clean TiN(100), MoO2Cl2 adsorbed on a full inhibitor layer of butanethiol (bound by BuSH → C4H9S* + ½ H2; 5.6 per nm²), lateral cell area: 1.78 nm²
functional: rev-vdW-DF2//r2SCAN+rVV10
remark: not checked against measurements; the reference layer relaxed to a lower form
molecular adsorption energy (negative if bound): -0.32 eV

amorphous Al2O3 with 7.2 OH/nm², Mo(CO)6 adsorbed on a full inhibitor layer of butyltrihydroxysilane (bound by Si(nBu)(OH)3 + OH* → SiC4H11O3* + H2O; 3.6 per nm²), lateral cell area: 1.11 nm²
functional: rev-vdW-DF2//r2SCAN+rVV10
remark: not checked against measurements; one patch of a glass that a learned potential made; the reference layer relaxed to a lower form; the slab has a lower form
molecular adsorption energy (negative if bound): -0.42 eV

amorphous SiO2 with 4.1 OH/nm², reaction O-[C3H9Si]* + LaCp3 → O-La(C5H5)2* + [C3H9Si]C5H5 (LaCp3 = tris(cyclopentadienyl)lanthanum) at a full inhibitor layer of (dimethylamino)trimethylsilane (bound by SiMe3(NMe2) + H* → SiC3H9* + C2H7N; 2.8 per nm²), 1.45 nm² surface unit cell, gas-phase pressure of 10 Pa
functional: transition-state theory on r2SCAN+rVV10
remark: not checked against measurements; a higher saddle may lie on the way; from a constrained structure, not a true saddle; one patch of a glass that a learned potential made; the slab has a lower form; the true top may be higher; with estimated vibrations
log10 of the net rate per site in s⁻¹, ignoring competing reactions (150 °C): -21.2
log10 of the net rate per site in s⁻¹, ignoring competing reactions (250 °C): -17.5
log10 of the net rate per site in s⁻¹, ignoring competing reactions (350 °C): -14.9

clean Mo(110) surface, Mo(CO)6 adsorbed on a full inhibitor layer of N,N-dimethylaniline (bound by PhNMe2 → C8H10N* + ½ H2; 2.0 per nm²), less one molecule per cell,, lateral cell area: 1.54 nm²
functional: r2SCAN+rVV10
remark: not checked against measurements; the adsorbed molecule has taken so much charge that it has all but reacted
molecular adsorption energy (negative if bound): -5.54 eV

Si(100)-(2×1), with one NH2 and one H on each dimer, and every NH2 on the same side of the row, reaction Si-H* + Ru(tmm)(CO)3 → Si-Ru(CO)3(tmm·H)* (Ru(tmm)(CO)3 = tricarbonyl(trimethylenemethane)ruthenium), 1.18 nm² cell, gas at 10 Pa
functional: transition-state theory on rev-vdW-DF2//r2SCAN+rVV10
remark: this method missed its lab check on sticking probabilities; from a constrained structure, not a true saddle; the product can fall back, so it assumes a further step that takes 1 s; with estimated vibrations
log10 of the net rate per site in s⁻¹, ignoring competing reactions (150 °C): -16.0
log10 of the net rate per site in s⁻¹, ignoring competing reactions (250 °C): -13.2
log10 of the net rate per site in s⁻¹, ignoring competing reactions (350 °C): -11.4
log10 of the net rate per site in s⁻¹, ignoring competing reactions (450 °C): -11.4

amorphous MoO3 slab with a surface OH density of 4.1 per nm², modeling the native oxide on molybdenum, MoO2Cl2 adsorbed on a full inhibitor layer of ethanol (bound by EtOH + OH* → C2H5O* + H2O; 3.4 per nm²), 1.46 nm² surface unit cell, gas-phase pressure of 10 Pa
functional: transition-state theory on r2SCAN+rVV10
remark: not checked against measurements; one patch of a glass that a learned potential made; with estimated vibrations
log10 of the equilibrium fractional coverage by the intact molecule, ignoring reactions (400 °C): -7.8

clean Ru(0001) surface, bis(cyclopentadienyl)dimethylhafnium adsorbed on a full inhibitor layer of 3-hexyne (bound by hexyne → C6H9* + ½ H2; 3.2 per nm²), lateral cell area: 1.57 nm²
functional: transition-state theory on rev-vdW-DF2//r2SCAN+rVV10
remark: not checked against measurements; with estimated vibrations
log10 of the rate constant of molecular desorption in s⁻¹ (150 °C): 12.2

bare WC(0001), ending in W, bis(ethylcyclopentadienyl)ruthenium adsorbed on a full inhibitor layer of (dimethylamino)trimethylsilane (bound by SiMe3(NMe2) → SiC4H12N* + CH3*; 1.1 per nm²), 0.88 nm² cell
functional: r2SCAN+rVV10
remark: not checked against measurements; crowded by its periodic images
molecular adsorption energy (negative if bound): -0.97 eV